{"compound": "ZrSnTaSe4Te2", "space_group": "No. 8", "method": "PBEsol", "remark": "doubtful: the cell and its end members may not have kept one structure", "alloy formation enthalpy from the C2/m parent compounds Sn2TaSe4Te2 and Zr2TaSe4Te2 [meV per atom]": -4.094}